Task: estimate the HSE06 result for chalcopyrite CdSiAs2 (-0.75% (100) biaxial strain).
Answer: me* 0.09 m_0

Task: estimate the LDA result for cubic Hf1 Ir1 Li1 Sn1 in F-43m.
Answer: me* 1.13 m_0

Q: What does r2SCAN give for monoclinic Cd2 Pb2 Se5 Zn1 in Cm?
A: The me* is 0.95 m_0.

Task: estimate the r2SCAN+rVV10 result for triclinic Br1 Cl3 O4 Pb4 Sr2 in P1 (-1% (001) biaxial strain).
Answer: me* 0.56 m_0

Task: estimate the r2SCAN result for orthorhombic Cd1 Pb2 S2 Se1 in Imm2 (remark: doubtful).
Answer: me* 0.19 m_0

Task: estimate the r2SCAN result for cubic Mg2 O7 Ta2 in Fd-3m.
Answer: me* 0.53 m_0

Task: estimate the r2SCAN+rVV10 result for triclinic C4H6N4O3Se2 in P-1 (P = 3 GPa).
Answer: me* 2.00 m_0

Task: estimate the r2SCAN result for trigonal Al6 As7 In2 P1 in P3m1.
Answer: me* 0.33 m_0

Task: estimate the r2SCAN result for rhombohedral C2 Hf1 Si1 in R3m (remark: doubtful).
Answer: me* 0.75 m_0

Task: estimate the r2SCAN result for rhombohedral Ba1 Bi1 Br1 Ca1 in R-3m.
Answer: me* 0.67 m_0

Task: estimate the LAK result for monoclinic Cl4 H2 Si2 in P21/c (uniaxial [001] strain of +1.5%) (remark: doubtful).
Answer: me* 1.83 m_0

Q: What does r2SCAN+D4 give for 2H-GaAs?
A: The me* is 0.06 m_0.
When GaAs (cubic, F-43m) is measured, the electron mass is 0.067 m_e (300 K).

Q: What does PBEsol give for Ba2SrV2O8 in R-3m?
A: The me* is 1.86 m_0.

Q: What does LDA give for monoclinic C28H14O6 in P21/c (P = 8 GPa)?
A: The me* is 1.51 m_0.

Q: What does r2SCAN+D3(BJ) give for C12H10Cl2HgN2O4 in P-1 (at 0.5 GPa)?
A: The me* is 4.68 m_0.

Q: What does LDA give for BaPbHf2O6 in Fm-3m?
A: The me* is 0.35 m_0.

Task: estimate the HSE06 result for trigonal B1 In3 N8 Y4 in P3m1 (P = 10 GPa).
Answer: me* 0.19 m_0

Task: estimate the rSCAN result for orthorhombic Ba3 O7 Ti2 in Imm2 (-1% (010) biaxial strain).
Answer: me* 0.75 m_0

Task: estimate the HSE06 result for tetragonal Ca1 Mg1 Rb2 Sb2 in P-4m2 (using the Rb2CaMgBi2 cell parameters).
Answer: me* 0.17 m_0

Task: estimate the PBEsol result for NaCNS in Pbcm.
Answer: me* 1.24 m_0

Q: What does LDA give for orthorhombic C1 S2 in Pbcn (remark: doubtful)?
A: The me* is 1.62 m_0.

Q: What does PBEsol give for TlGaF6 in R-3?
A: The me* is 0.53 m_0.

Q: What does PBEsol give for monoclinic Na1 O7 Sc1 V2 in C2?
A: The me* is 1.90 m_0.

Q: What does HSE06 give for cubic H6 Mg2 Ru1 in Fm-3m (P = 6 GPa)?
A: The me* is 0.69 m_0.